unsupported 4-cation-layer (001) slab cleaved from ferroelectric o-HfO2 (Pca21), [001] polar axis, fluorine replacing oxygen 2 for 1, 2 O replaced per 26 Å² on each face, face polarity from the unrelaxed cut | r2SCAN+rVV10 (remark: not checked against measurements; the film left that phase as it relaxed, and what it became depends on the search) | mean bond length of fluorine with 2 cation neighbours on the positively polarised face 2.10 Å | mean Bader charge of 2-coordinate fluorine at the positively polarised face -0.74 e | mean bond length of oxygen with 3 cation neighbours on the positively polarised face 2.06 Å | mean Bader charge of 3-coordinate oxygen at the positively polarised face -1.28 e
t-Hf0.5Zr0.5O2 (001) slab in vacuum (P42/nmc, 4 cation layers), top and bottom each with 2 replacement(s) of one O by 2 F per 26 Å² cell, alternating atomic layers of Hf and Zr, (hkl) in the 3.6 × 3.6 × 5.2 Å setting | r2SCAN+rVV10 (remark: not checked against measurements; the film left that phase as it relaxed, and what it became depends on the search) | ⟨M–F⟩ bond length of 2-coordinated surface F atoms 2.13 Å | average Bader charge on surface F atoms bonded to 2 cations -0.73 e
unsupported 2-cation-layer (111) slab cleaved from ferroelectric o-ZrO2 (Pca21), [001] polar axis, fluorine replacing oxygen 2 for 1, 4 O replaced per 46 Å² on each face, face polarity from the unrelaxed cut | r2SCAN+rVV10 (remark: not checked against measurements; the film left that phase as it relaxed, and what it became depends on the search; the phase may yet survive in DFT) | mean bond length of F bound to 2 cations (inside the film) 2.18 Å | mean Bader charge of F bound to 2 cations (inside the film) -0.78 e | mean bond length of F bound to 3 cations (inside the film) 2.26 Å | mean Bader charge of F bound to 3 cations (inside the film) -0.79 e